Relaxed structures from a DFT study of these cases:
- solid BiNi(thd)2(hfac)3; molecular crystal, an ordered model of a disordered crystal
- gaseous BiNi(thd)2(hfac)3; an ordered model of a disordered crystal

They can include metastable forms, forms that only their symmetry keeps from distorting, and reference structures, such as a clean host or a free molecule. Many lattices were held, and may come from another functional.

The crystal (BiNiC37H41O10F18, net moment 4 μB), relaxed in rev-vdW-DF2 with the lattice free:
{"group": "P-1", "cell": {"a": 11.306, "b": 14.313, "c": 16.971, "alpha": 100.4, "beta": 106.46, "gamma": 111.46}, "sites": [["Bi", "2i", 0.4981, 0.8167, 0.7816], ["C", "2i", 0.0172, 0.5593, 0.1342], ["C", "2i", 0.0372, 0.5577, 0.7752], ["C", "2i", 0.0401, 0.0189, 0.2433], ["C", "2i", 0.0584, 0.6806, 0.6854], ["C", "2i", 0.0678, 0.8539, 0.2539], ["C", "2i", 0.0763, 0.8172, 0.9533], ["C", "2i", 0.083, 0.5013, 0.8268], ["C", "2i", 0.1197, 0.6246, 0.7423], ["C", "2i", 0.1443, 0.9734, 0.2707], ["C", "2i", 0.1471, 0.2925, 0.5598], ["C", "2i", 0.1688, 0.9804, 0.604], ["C", "2i", 0.2173, 0.5993, 0.4666], ["C", "2i", 0.2202, 0.9258, 0.1472], ["C", "2i", 0.2315, 0.8545, 0.0026], ["C", "2i", 0.2327, 0.0285, 0.3682], ["C", "2i", 0.2363, 0.0009, 0.2191], ["C", "2i", 0.2465, 0.4041, 0.6252], ["C", "2i", 0.2572, 0.7629, 0.0267], ["C", "2i", 0.2759, 0.7563, 0.4132], ["C", "2i", 0.283, 0.945, 0.0865], ["C", "2i", 0.3093, 0.8908, 0.9447], ["C", "2i", 0.3118, 0.2156, 0.9893], ["C", "2i", 0.3169, 0.0233, 0.6706], ["C", "2i", 0.3243, 0.0716, 0.7612], ["C", "2i", 0.3287, 0.7111, 0.4834], ["C", "2i", 0.3423, 0.8692, 0.5901], ["C", "2i", 0.3609, 0.9339, 0.6693], ["C", "2i", 0.3642, 0.7783, 0.5754], ["C", "2i", 0.3748, 0.4547, 0.619], ["C", "2i", 0.3797, 0.4093, 0.3289], ["C", "2i", 0.3885, 0.4101, 0.0522], ["C", "2i", 0.4174, 0.1093, 0.6468], ["C", "2i", 0.4177, 0.5954, 0.1136], ["C", "2i", 0.4225, 0.3255, 0.0516], ["C", "2i", 0.4594, 0.7038, 0.4788], ["C", "2i", 0.4712, 0.5108, 0.1144], ["C", "2i", 0.4786, 0.5514, 0.6779], ["F", "2i", 0.014, 0.2744, 0.5386], ["F", "2i", 0.0339, 0.3896, 0.9152], ["F", "2i", 0.046, 0.4913, 0.0845], ["F", "2i", 0.0529, 0.6462, 0.6035], ["F", "2i", 0.0703, 0.3359, 0.3205], ["F", "2i", 0.1388, 0.7876, 0.7168], ["F", "2i", 0.1397, 0.6335, 0.1979], ["F", "2i", 0.1634, 0.2179, 0.5965], ["F", "2i", 0.1695, 0.2746, 0.485], ["F", "2i", 0.2209, 0.2198, 0.9193], ["F", "2i", 0.237, 0.1646, 0.0331], ["F", "2i", 0.298, 0.5636, 0.0458], ["F", "2i", 0.302, 0.4465, 0.2776], ["F", "2i", 0.3111, 0.3023, 0.3003], ["F", "2i", 0.3668, 0.154, 0.9601], ["F", "2i", 0.3862, 0.4441, 0.4108], ["F", "2i", 0.3967, 0.6224, 0.188], ["F", "2i", 0.4878, 0.3147, 0.89], ["H", "2i", 0.005, 0.1891, 0.8136], ["H", "2i", 0.0076, 0.8404, 0.2953], ["H", "2i", 0.0149, 0.7854, 0.9906], ["H", "2i", 0.0242, 0.018, 0.8265], ["H", "2i", 0.0279, 0.9975, 0.7206], ["H", "2i", 0.0398, 0.7537, 0.8921], ["H", "2i", 0.0558, 0.8825, 0.9373], ["H", "2i", 0.0665, 0.4498, 0.2375], ["H", "2i", 0.0934, 0.1052, 0.2574], ["H", "2i", 0.0969, 0.9138, 0.6162], ["H", "2i", 0.1206, 0.6011, 0.4662], ["H", "2i", 0.1359, 0.0441, 0.6092], ["H", "2i", 0.1399, 0.8189, 0.2698], ["H", "2i", 0.1434, 0.8453, 0.132], ["H", "2i", 0.1605, 0.9532, 0.5369], ["H", "2i", 0.1663, 0.0099, 0.4055], ["H", "2i", 0.1777, 0.7574, 0.4096], ["H", "2i", 0.1968, 0.5477, 0.4028], ["H", "2i", 0.199, 0.7293, 0.0649], ["H", "2i", 0.226, 0.6991, 0.9669], ["H", "2i", 0.2519, 0.5648, 0.5162], ["H", "2i", 0.2577, 0.0119, 0.782], ["H", "2i", 0.2585, 0.7058, 0.35], ["H", "2i", 0.2691, 0.8237, 0.8853], ["H", "2i", 0.2838, 0.1148, 0.3832], ["H", "2i", 0.2911, 0.135, 0.7607], ["H", "2i", 0.2917, 0.3967, 0.0039], ["H", "2i", 0.2957, 0.9568, 0.9257], ["H", "2i", 0.2988, 0.8887, 0.5332], ["H", "2i", 0.3122, 0.001, 0.3895], ["H", "2i", 0.3513, 0.837, 0.4233], ["H", "2i", 0.3674, 0.7894, 0.0636], ["H", "2i", 0.3903, 0.1761, 0.649], ["H", "2i", 0.3946, 0.4152, 0.5666], ["H", "2i", 0.4128, 0.0784, 0.5811], ["H", "2i", 0.4201, 0.9159, 0.977], ["H", "2i", 0.4297, 0.1062, 0.8098], ["H", "2i", 0.4344, 0.6537, 0.4133], ["H", "2i", 0.4589, 0.2176, 0.5093], ["H", "2i", 0.4759, 0.86, 0.3068], ["H", "2i", 0.4988, 0.6689, 0.5265], ["Ni", "2i", 0.331, 0.5526, 0.793], ["O", "2i", 0.1952, 0.4949, 0.8463], ["O", "2i", 0.2025, 0.4346, 0.6804], ["O", "2i", 0.2444, 0.6461, 0.7523], ["O", "2i", 0.3223, 0.1017, 0.2474], ["O", "2i", 0.3793, 0.0339, 0.0962], ["O", "2i", 0.4107, 0.742, 0.6354], ["O", "2i", 0.4137, 0.4566, 0.8245], ["O", "2i", 0.4151, 0.9266, 0.745], ["O", "2i", 0.4695, 0.6759, 0.9], ["O", "2i", 0.4757, 0.6104, 0.7428]]}

A free molecule (1 Bi, 37 C, 18 F, 41 H, 1 Ni and 10 O atoms, net moment 2 μB), relaxed in rev-vdW-DF2:
108
pbc="F F F"
H 2.601 -3.166 4.643
H -0.592 4.297 4.049
H 5.201 1.53 0.313
H -1.086 2.348 -3.3
H -2.555 -3.565 -1.933
H -5.389 1.245 -1.49
H -4.261 1.657 -0.169
H -4.253 0.021 -0.858
H -3.375 -0.386 -3.216
H -2.842 0.984 -4.231
H -4.566 0.804 -3.81
H -2.937 3.38 -3.297
H -3.39 3.651 -1.593
H -4.626 3.174 -2.787
H 3.444 1.98 -3.866
H 2.159 0.765 -4.089
H 3.032 0.861 -2.536
H 2.715 2.917 -1.018
H 1.57 4.204 -1.481
H 3.09 3.994 -2.394
H 0.308 4.041 -3.714
H 0.54 2.615 -4.772
H 1.855 3.786 -4.549
H -2.275 -3.432 -4.137
H -1.46 -4.83 -3.372
H -0.906 -4.223 -4.946
H 1.795 -3.032 -2.654
H 0.926 -4.578 -2.451
H 1.422 -4.045 -4.079
H 0.643 -1.047 -3.757
H 0.292 -2.061 -5.188
H -1.03 -1.19 -4.362
H -4.532 -3.902 -1.48
H -5.051 -2.279 -0.95
H -5.713 -3.735 -0.168
H -2.502 -4.718 1.6
H -2.931 -5.269 -0.042
H -4.169 -5.245 1.243
H -4.481 -1.502 1.496
H -3.47 -2.543 2.521
H -5.121 -3.062 2.083
F 4.828 -2.959 5.304
F 5.231 -0.881 5.881
F 5.751 -1.581 3.863
F -1.106 -2.679 3.963
F 0.481 -4.14 4.352
F 0.103 -3.456 2.298
F 0.854 4.708 6.187
F -0.74 3.292 6.73
F 1.358 2.798 7.148
F 5.414 3.878 3.001
F 3.978 4.807 1.618
F 5.731 3.745 0.832
F -2.277 2.875 1.341
F -0.496 3.668 0.328
F -1.451 4.822 1.932
F 3.086 -1.397 -0.925
F 5.045 -0.411 -1.048
F 4.644 -1.866 0.55
O 3.433 -0.011 3.954
O 0.695 -0.787 3.276
O 1.33 1.676 4.791
O 2.993 2.447 2.641
O -1.834 0.628 -0.558
O 0.986 1.08 -1.033
O 0.104 -1.633 -1.392
O -1.834 -1.797 0.774
C 2.403 -2.161 4.279
C -0.087 3.361 3.821
C 4.306 1.399 0.915
C -0.837 1.795 -2.399
C -1.951 -2.878 -1.349
C 3.445 -1.217 4.327
C 1.144 -1.885 3.745
C 0.636 2.722 4.855
C 3.939 2.429 1.808
C -0.219 2.827 2.547
C 3.561 0.237 0.755
C -1.919 1.302 -1.661
C 0.521 1.729 -2.048
C -0.754 -2.461 -1.925
C -2.427 -2.574 -0.049
O 0.302 1.747 2.087
O 2.467 -0.087 1.339
C 4.823 -1.671 4.856
C 0.148 -3.051 3.61
C 0.54 3.38 6.252
C 4.78 3.725 1.809
C -1.113 3.566 1.539
C 4.093 -0.857 -0.184
C -4.371 1.086 -1.101
C -3.538 0.682 -3.434
C -3.58 3.024 -2.479
C 2.618 1.454 -3.362
C 2.283 3.459 -1.87
C 1.028 3.272 -4.035
C -1.3 -3.916 -3.965
C 1.047 -3.699 -3.103
C -0.085 -1.736 -4.205
C -4.803 -3.294 -0.603
C -3.294 -4.714 0.836
C -4.218 -2.548 1.718
C -3.353 1.535 -2.158
C 1.591 2.483 -2.847
C -0.298 -2.967 -3.3
C -3.696 -3.268 0.467
Ni 1.867 0.834 3.061
Bi -0.081 -0.334 0.384

A free molecule (1 Bi, 37 C, 18 F, 41 H, 1 Ni and 10 O atoms, net moment 2 μB), relaxed in rev-vdW-DF2:
108
pbc="F F F"
H 1.352 4.688 3.639
H 3.31 -3.287 3.803
H -3.346 -0.094 4.3
H -1.786 -3.226 -2.189
H 0.505 2.551 -4.038
H 2.35 -4.131 -3.656
H 1.524 -4.486 -2.115
H 2.593 -3.064 -2.243
H 0.354 -1.035 -4.502
H 1.663 -2.116 -5.055
H 1.912 -1.061 -3.632
H -1.191 -3.124 -4.386
H -0.661 -4.559 -3.458
H 0.197 -4.087 -4.937
H -4.439 -1.117 -1.113
H -3.986 -0.599 0.533
H -5.268 -1.821 0.3
H -2.799 -2.242 2.111
H -2.354 -3.871 1.541
H -4.069 -3.465 1.821
H -3.019 -4.608 -0.851
H -3.911 -3.473 -1.911
H -4.691 -4.145 -0.466
H -1.187 2.155 -5.368
H -1.337 3.725 -4.522
H -2.778 2.917 -5.172
H -3.198 2.344 -1.516
H -2.508 3.831 -2.219
H -3.92 3.058 -2.986
H -2.92 0.106 -2.707
H -3.682 0.815 -4.161
H -2.089 0.021 -4.285
H 2.201 2.36 -5.233
H 2.98 0.824 -4.771
H 3.969 2.262 -5.122
H 2.999 4.196 -2.017
H 2.135 4.313 -3.574
H 3.918 4.277 -3.544
H 4.29 0.678 -2.526
H 4.312 2.076 -1.431
H 5.165 2.16 -2.998
F 0.375 5.172 5.693
F 0.664 3.475 7.057
F -1.229 3.697 5.965
F 2.411 5.073 1.597
F 1.338 3.645 0.315
F 3.449 3.301 0.834
F 3.976 -2.878 6.155
F 5.341 -1.443 5.196
F 3.948 -0.765 6.752
F -1.193 -2.12 6.775
F -2.163 -3.14 5.088
F -3.224 -1.547 6.173
F 2.795 -2.989 0.426
F 0.732 -3.482 1.004
F 2.415 -4.49 1.986
F -2.82 2.94 2.86
F -2.761 1.78 0.996
F -4.226 1.279 2.555
O 0.461 1.733 4.899
O 1.854 1.659 2.323
O 2.532 -0.151 4.624
O -0.147 -0.995 4.593
O 0.843 -1.345 -1.412
O -1.453 -1.098 0.335
O -1 1.13 -1.428
O 1.922 1.244 -1.345
C 1.291 3.604 3.635
C 2.812 -2.333 3.653
C -2.296 -0.077 4.018
C -1.255 -2.491 -1.596
C 0.489 2.05 -3.075
C 0.671 2.966 4.724
C 1.789 2.917 2.527
C 3.036 -1.302 4.594
C -1.398 -0.919 4.71
C 2.03 -2.161 2.519
C -1.9 0.755 2.978
C 0.038 -2.171 -2.015
C -1.908 -2.02 -0.441
C -0.765 1.719 -2.57
C 1.751 1.822 -2.473
O 1.348 -1.128 2.181
O -0.726 0.904 2.49
C 0.121 3.844 5.868
C 2.267 3.75 1.325
C 4.078 -1.595 5.699
C -2 -1.931 5.709
C 1.991 -3.299 1.489
C -2.945 1.684 2.342
C 1.858 -3.676 -2.782
C 1.18 -1.684 -4.165
C -0.314 -3.694 -4.044
C -4.297 -1.458 -0.075
C -3.106 -3.071 1.46
C -3.735 -3.772 -0.865
C -1.811 2.743 -4.677
C -2.974 2.862 -2.458
C -2.725 0.651 -3.641
C 3.03 1.918 -4.661
C 3.009 3.875 -3.069
C 4.268 1.778 -2.486
C 0.665 -2.818 -3.255
C -3.259 -2.598 -0.002
C -2.051 2.01 -3.353
C 3.016 2.333 -3.177
Ni 0.929 0.348 3.544
Bi 0.371 0.238 0.052
